First-principles data

Compound & Space group & System & Functional & HSE06 Weiss constant from a fit to ordered spin states [K] \\
\hline
Re$_2$Nb$_2$Ba$_3$K$_2$O$_{13}$ & Cmcm & transition: Néel & HSE06 fit to orders & -846 \\
WNb$_2$Al$_3$La$_4$K$_2$O$_{18}$ & P$\bar{3}$ & transition: Néel & HSE06 fit to orders & -990 \\